Simulation summary

Antimony impurity atoms dissolved in titanium nitride [Fm$\bar{3}$m] (chemical potentials bounded by the elemental phases or spontaneous vacancy formation, competing compounds not considered) was studied in PBEsol on r2SCAN geometries (remark: the same calculation in r2SCAN missed its lab check), where its equilibrium E$_a$ for Ti-vacancy-assisted diffusion from the ground-state site, Ti-rich equals 6.01 eV, its activation energy for N-vacancy-mediated diffusion at equilibrium under Ti-rich conditions, referenced to the most stable site equals 3.98 eV, its activation energy for Ti-vacancy-mediated diffusion at equilibrium under N-rich conditions, referenced to the most stable site equals 3.47 eV and its equilibrium E$_a$ for N-vacancy-assisted diffusion from the ground-state site, N-rich equals 11.60 eV.

Iron on the aluminum site (Fe$_{\mathrm{Al}}$) in rhombohedral lanthanum aluminate [R$\bar{3}$c] (best-case growth conditions for incorporation, μ_Fe = 0 eV and μ_Al = -4.11 eV with the elemental standard states as zero) was studied in r2SCAN with HSE06 band edges (remark: not converged with the cell's size; not checked against measurements), where its formation energy E$_f$ of the defect with charge -2 for a Fermi level at the top of the valence band equals 9.82 eV.

Within ωB97M-V/SMD//B3LYP-D4, the second TS in the aqueous Ge-O bond-breaking reaction between HCl and the Ge(OH)-OGeOH cluster model of GeO (3 further explicit waters, etchant at 1 mol/L, its parts already together, associative path; at this point: H transfer) is found to have a Wiberg bond order (WBO) of the germanium–oxygen bond to the leaving group of 0.82, an intrinsic atomic orbital (IAO) charge on the Ge center of 0.90 e and an IAO charge on the leaving O of -0.91 e.

ZrCl$_4$* + AlI$_2$* → AlClI$_2$* + ZrCl$_3$* over Al-terminated ZrAl$_3$(110) in the D0_23 structure was studied in harmonic transition-state theory on optB88-vdW//rev-vdW-DF2 (remark: the same calculation in rev-vdW-DF2 missed its lab check on barriers; close to its periodic image, so may depend on the cell's size), where its log10 k$_{fwd}$ (s⁻¹ per site, unit coverages) at 200 °C equals 1.7, its log10 k$_{fwd}$ (s⁻¹ per site, unit coverages) at 300 °C equals 3.7, its log10 k$_{fwd}$ (s⁻¹ per site, unit coverages) at 400 °C equals 5.2 and its log10 k$_b$ (s⁻¹ per site, unit coverages) at 300 °C equals 8.1.

A silicon–aluminum defect pair (Si$_{\mathrm{Hf}}$–Al$_{\mathrm{Zr}}$) in ordered Hf$_{0.5}$Zr$_{0.5}$O$_2$ [Pc] (polar orthorhombic phase, Hf and Zr in alternate (001) planes, charge 0, spin 1/2, about C1 symmetry, nucleus: O with 1 Si at 1.79 Å, 1 Zr at 2.50 Å and 1 Hf at 2.74 Å, with the most spin) was studied in HSE (remark: a lower, rearranged state exists), where its isotropic hyperfine parameter a for ¹⁷O equals -50.3 MHz, its ¹⁷O anisotropic hfi parameter (A∥ − a)/2 equals -114 MHz, its quadrupolar coupling constant χ of oxygen-17 equals -11.3 MHz, its η$_Q$ equals 0.71, its spin-up minus spin-down electron count in the atom's Voronoi cell equals 0.736 electrons and its spin-up minus spin-down s occupation in the atom's PAW sphere equals 0.012 electrons.

an MFM capacitor of tetragonal (P4mm) PbTiO$_3$ (001) with its VN(001) top and bottom electrodes shorted (16 cation planes thick, ending in TiO2 below and PbO above, rock-salt VN strained to fit the film, abrupt single-domain model, polarized toward the top interface, planes counted from the interface that the polarization points away from) was studied in r2SCAN+rVV10 (remark: not checked against measurements; the electrode is strained by up to 5.3%), where its out-of-plane polar offset Δz(cation–anion) at cation plane 1 equals 0.36 Å, its out-of-plane polar offset Δz(cation–anion) at cation plane 2 equals 0.45 Å, its out-of-plane polar offset Δz(cation–anion) at cation plane 3 equals 0.34 Å, its out-of-plane polar offset Δz(cation–anion) at cation plane 4 equals 0.47 Å, its out-of-plane polar offset Δz(cation–anion) at cation plane 5 equals 0.34 Å and its out-of-plane polar offset Δz(cation–anion) at cation plane 6 equals 0.47 Å.

A scandium–nitrogen defect pair (Sc$_{\mathrm{Hf}}$–N$_{\mathrm{O}}$) in monoclinic hafnium oxide [P2$_1$/c] (most stable geometry for each charge state) was studied in r²SCAN (remark: the pair may not be bound; not checked against measurements), where its minimum principal component of the elastic dipole tensor, charge state -2, Fermi level at the valence band maximum (positive for expansion) equals 1.2 eV, its intermediate principal double-force moment of the defect (elastic dipole, positive = expansive), charge -2, Fermi level at the top of the valence band equals 3.2 eV and its P$_1$ in the -2 charge state for E$_F$ = E$_v$ (elastic dipole principal values ordered P$_1$ ≥ P$_2$ ≥ P$_3$, positive for dilatation of the crystal) equals 11.3 eV.

An O atom (bonded to 3 Al at 1.80 to 1.95 Å and 1 Zr at 2.49 Å; 2.2 Å from the defect's centre; 1.8 Å into the amorphous Al2O3 from the interface) at an O vacancy (charge 0; 3.0 Å into the amorphous Al2O3 from the interface) in a stack of amorphous ZrO2 on amorphous Al2O3 was studied in r2SCAN ΔSCF on HSE06 geometries (remark: atoms' shifts narrowly missed their lab check; one small model of the interface; includes this model's interface dipole), where its oxygen 1s binding energy minus its average over the interior of the amorphous ZrO$_2$ lacking the defect equals 0.56 eV.

Within r2SCAN+rVV10 on r2SCAN geometries, amorphous Si$_4$O$_5$N$_2$ with one added Ag atom (q = +1, E$_F$ = E$_g$/2 above the VBM, average of the lowest-energy sites of all cells) (remark: not checked against measurements; a learned potential made the glass) is found to have an E$_{sol}$ vs. bulk Ag of 1.67 eV and a dissolution energy with respect to a free Ag atom of -1.50 eV.

Within r2SCAN on HSE06 geometries, a vacancy–vacancy defect pair (V$_{\mathrm{O}}$–V$_{\mathrm{O}}$) in theta-alumina [C2/m] (charge -1, spin 1/2, on the O site with 3 Al at a mean 1.83 Å and the O site with 3 Al at a mean 1.79 Å, about C1 symmetry, nucleus: O with 4 Al at 1.84 to 2.00 Å, 4.42 Å from the atom with the most spin) (remark: in a test radical the isotropic part was over 25% off the all-electron value) is found to have an isotropic hyperfine parameter a for ¹⁷O of -43.6 MHz and a ¹⁷O anisotropic hfi parameter (A∥ − a)/2 of -3.42 MHz.

a near-interfacial In vacancy in the Al$_2$O$_3$/In$_{0.5}$Ga$_{0.5}$As(001) heterostructure (As-terminated substrate) (distance 2.3 Å into In$_{0.5}$Ga$_{0.5}$As from interface 2, As-terminated (001) lower face of In$_{0.5}$Ga$_{0.5}$As meeting Al$_2$O$_3$, site coordinated by 4 As) was studied in r²SCAN (remark: one site in one model; the defect moves or rebonds away from this site; the same calculation in HSE06 missed its lab check), where its U_eff (q = 0) equals 0.07 eV.

Within RPBE//rev-vdW-DF2, NH2 adsorbed on Ru(0001) precovered with 1.3 cod per nm² (1.59 nm² cell, cod: 1,5-cyclooctadiene) (remark: the same calculation in rev-vdW-DF2 missed its lab check on clean surfaces; the clean surface's cell may differ in width) is found to have a change in E$_{ads}$ with respect to the pristine surface (positive = less strongly bound) of 0.15 eV.